First-principles data

Cr3GaTiSe8 in R3m, no. 160, ↑↑ spin arrangement
functional: HSE06
magnetization M: 0.69 Bohr magnetons per atom

LaCrCl2F4 in I4/mmm, no. 139, (001) biaxial strain, ε = -1%
functional: HSE12s
magnetization M: 0.38 Bohr magnetons per atom

KTi2F7 in Cmmm
functional: MGGAC
magnetization M: 0.20 Bohr magnetons per atom

IrF4 in Fdd2, no. 43, (100) biaxial strain, ε∥ = +1%, ε⊥ = 0
functional: PBEsol
magnetization M: 0.20 Bohr magnetons per atom